| Compound | Space group | System | Theory | Remark | Result |
|---|---|---|---|---|---|
| SrO2 | C2/c | electrons | HSE06 + SOC | - | 600 K Seebeck coefficient when doped to 1e+18 carriers per cubic centimeter -714 μV K⁻¹; 600 K Seebeck coefficient when doped to 1e+19 carriers per cubic centimeter -517 μV K⁻¹; 600 K Seebeck coefficient when doped to 1e+20 carriers per cubic centimeter -328 μV K⁻¹; 600 K Seebeck coefficient when doped to 1e+21 carriers per cubic centimeter -177 μV K⁻¹ |
| CaS$_3$O$_{10}$ | P2$_1$/c, monoclinic | valence-band holes | HSE06 + SOC | The holes are so heavy that they may hop rather than move in bands, which the calculation assumes | 600 K Seebeck coefficient when doped to 1e+18 carriers per cubic centimeter 756 μV K⁻¹; 600 K Seebeck coefficient when doped to 1e+19 carriers per cubic centimeter 557 μV K⁻¹; 600 K Seebeck coefficient when doped to 1e+20 carriers per cubic centimeter 359 μV K⁻¹; 600 K Seebeck coefficient when doped to 1e+21 carriers per cubic centimeter 157 μV K⁻¹ |
| PbTe2 | Pa-3 | electrons | HSE06 + SOC | - | 600 K Seebeck coefficient when doped to 1e+18 carriers per cubic centimeter 16 μV K⁻¹; 600 K Seebeck coefficient when doped to 1e+19 carriers per cubic centimeter -140 μV K⁻¹; 600 K Seebeck coefficient when doped to 1e+20 carriers per cubic centimeter -223 μV K⁻¹; 600 K Seebeck coefficient when doped to 1e+21 carriers per cubic centimeter -116 μV K⁻¹ |
| MgCdTeSe | R3m, rhombohedral | valence-band holes | r²SCAN + SOC | - | 600 K Seebeck coefficient when doped to 1e+18 carriers per cubic centimeter 530 μV K⁻¹; 600 K Seebeck coefficient when doped to 1e+19 carriers per cubic centimeter 333 μV K⁻¹; 600 K Seebeck coefficient when doped to 1e+20 carriers per cubic centimeter 149 μV K⁻¹; 600 K Seebeck coefficient when doped to 1e+21 carriers per cubic centimeter 46 μV K⁻¹ |
| GaVO$_4$ | Cmcm, orthorhombic | valence-band holes | r²SCAN + SOC | - | 600 K Seebeck coefficient when doped to 1e+18 carriers per cubic centimeter 691 μV K⁻¹; 600 K Seebeck coefficient when doped to 1e+19 carriers per cubic centimeter 493 μV K⁻¹; 600 K Seebeck coefficient when doped to 1e+20 carriers per cubic centimeter 299 μV K⁻¹; 600 K Seebeck coefficient when doped to 1e+21 carriers per cubic centimeter 138 μV K⁻¹ |
| ZrOTe | P4/nmm, tetragonal | electron carriers | r²SCAN + SOC | The undoped crystal's own electrons and holes change the coefficient by 10 μV/K or more up to 10¹⁸ per cm³ at 600 K and up to 10²⁰ at 900 K, and the second set's often at heavier doping and lower temperature too. Those values, of which some even have their sign reversed, hang on the gap, and on giving electrons and holes the same relaxation time. r2SCAN usually makes a gap too narrow. HSE06 gives these bands a gap of 1.03 eV | 600 K Seebeck coefficient when doped to 1e+18 carriers per cubic centimeter -447 μV K⁻¹; 600 K Seebeck coefficient when doped to 1e+19 carriers per cubic centimeter -538 μV K⁻¹; 600 K Seebeck coefficient when doped to 1e+20 carriers per cubic centimeter -346 μV K⁻¹; 600 K Seebeck coefficient when doped to 1e+21 carriers per cubic centimeter -165 μV K⁻¹ |
| Dy(OH)$_2$Cl | P2$_1$/m, monoclinic | electron carriers | r²SCAN + SOC | - | 600 K Seebeck coefficient when doped to 1e+18 carriers per cubic centimeter -590 μV K⁻¹; 600 K Seebeck coefficient when doped to 1e+19 carriers per cubic centimeter -392 μV K⁻¹; 600 K Seebeck coefficient when doped to 1e+20 carriers per cubic centimeter -205 μV K⁻¹; 600 K Seebeck coefficient when doped to 1e+21 carriers per cubic centimeter -74 μV K⁻¹ |
| LaBiO$_2$Te | I4mm, tetragonal | valence-band holes | r²SCAN + SOC | The undoped crystal's own electrons and holes change the coefficient by 10 μV/K or more up to 10¹⁸ per cm³ at 600 K and up to 10¹⁹ at 900 K, and the second set's often at heavier doping and lower temperature too. Those values hang on the gap, and on giving electrons and holes the same relaxation time. r2SCAN usually makes a gap too narrow. HSE06 gives these bands a gap of 1.01 eV | 600 K Seebeck coefficient when doped to 1e+18 carriers per cubic centimeter 740 μV K⁻¹; 600 K Seebeck coefficient when doped to 1e+19 carriers per cubic centimeter 552 μV K⁻¹; 600 K Seebeck coefficient when doped to 1e+20 carriers per cubic centimeter 354 μV K⁻¹; 600 K Seebeck coefficient when doped to 1e+21 carriers per cubic centimeter 161 μV K⁻¹ |
| wurtz-stannite Cu$_2$CdSiSe$_4$ | - | valence-band holes | r²SCAN + SOC | The undoped crystal's own electrons and holes change the coefficient by 10 μV/K or more up to 10¹⁸ per cm³ at 900 K, and the second set's often at heavier doping and lower temperature too. Those values hang on the gap, and on giving electrons and holes the same relaxation time. r2SCAN usually makes a gap too narrow. HSE06 gives these bands a gap of 1.53 eV | 600 K Seebeck coefficient when doped to 1e+18 carriers per cubic centimeter 630 μV K⁻¹; 600 K Seebeck coefficient when doped to 1e+19 carriers per cubic centimeter 435 μV K⁻¹; 600 K Seebeck coefficient when doped to 1e+20 carriers per cubic centimeter 254 μV K⁻¹; 600 K Seebeck coefficient when doped to 1e+21 carriers per cubic centimeter 125 μV K⁻¹ |
| SrCuSF | P4/nmm, tetragonal | valence-band holes | r²SCAN + SOC | - | 600 K Seebeck coefficient when doped to 1e+18 carriers per cubic centimeter 721 μV K⁻¹; 600 K Seebeck coefficient when doped to 1e+19 carriers per cubic centimeter 523 μV K⁻¹; 600 K Seebeck coefficient when doped to 1e+20 carriers per cubic centimeter 325 μV K⁻¹; 600 K Seebeck coefficient when doped to 1e+21 carriers per cubic centimeter 130 μV K⁻¹ |
| Sr$_3$Ge$_2$B$_6$O$_{16}$ | P$\bar{1}$, triclinic | valence-band holes | HSE06 + SOC | The holes are so heavy that they may hop rather than move in bands, which the calculation assumes | 600 K Seebeck coefficient when doped to 1e+18 carriers per cubic centimeter 799 μV K⁻¹; 600 K Seebeck coefficient when doped to 1e+19 carriers per cubic centimeter 601 μV K⁻¹; 600 K Seebeck coefficient when doped to 1e+20 carriers per cubic centimeter 402 μV K⁻¹; 600 K Seebeck coefficient when doped to 1e+21 carriers per cubic centimeter 204 μV K⁻¹ |
| In$_2$Ti$_2$O$_7$ | C2/m, monoclinic | electron carriers | HSE06 + SOC | - | 600 K Seebeck coefficient when doped to 1e+18 carriers per cubic centimeter -658 μV K⁻¹; 600 K Seebeck coefficient when doped to 1e+19 carriers per cubic centimeter -462 μV K⁻¹; 600 K Seebeck coefficient when doped to 1e+20 carriers per cubic centimeter -278 μV K⁻¹; 600 K Seebeck coefficient when doped to 1e+21 carriers per cubic centimeter -135 μV K⁻¹ |
| Li3YBi2 | P-3m1 | holes | HSE06 + SOC | - | 600 K Seebeck coefficient when doped to 1e+18 carriers per cubic centimeter -24 μV K⁻¹; 600 K Seebeck coefficient when doped to 1e+19 carriers per cubic centimeter -22 μV K⁻¹; 600 K Seebeck coefficient when doped to 1e+20 carriers per cubic centimeter 0 μV K⁻¹; 600 K Seebeck coefficient when doped to 1e+21 carriers per cubic centimeter 27 μV K⁻¹ |
| Ag$_2$GeF$_6$ | P2$_1$/c, monoclinic | valence-band holes | r²SCAN + SOC | The holes are so heavy that they may hop rather than move in bands, which the calculation assumes | 600 K Seebeck coefficient when doped to 1e+18 carriers per cubic centimeter 861 μV K⁻¹; 600 K Seebeck coefficient when doped to 1e+19 carriers per cubic centimeter 663 μV K⁻¹; 600 K Seebeck coefficient when doped to 1e+20 carriers per cubic centimeter 465 μV K⁻¹; 600 K Seebeck coefficient when doped to 1e+21 carriers per cubic centimeter 266 μV K⁻¹ |
| CaSb$_2$F$_{12}$ | P$\bar{1}$, triclinic | electron carriers | r²SCAN + SOC | - | 600 K Seebeck coefficient when doped to 1e+18 carriers per cubic centimeter -567 μV K⁻¹; 600 K Seebeck coefficient when doped to 1e+19 carriers per cubic centimeter -370 μV K⁻¹; 600 K Seebeck coefficient when doped to 1e+20 carriers per cubic centimeter -183 μV K⁻¹; 600 K Seebeck coefficient when doped to 1e+21 carriers per cubic centimeter -47 μV K⁻¹ |
| Ba$_2$Ge$_5$Si$_3$O$_{18}$ | P$\bar{6}$, hexagonal | electron carriers | r²SCAN + SOC | - | 600 K Seebeck coefficient when doped to 1e+18 carriers per cubic centimeter -493 μV K⁻¹; 600 K Seebeck coefficient when doped to 1e+19 carriers per cubic centimeter -297 μV K⁻¹; 600 K Seebeck coefficient when doped to 1e+20 carriers per cubic centimeter -124 μV K⁻¹ |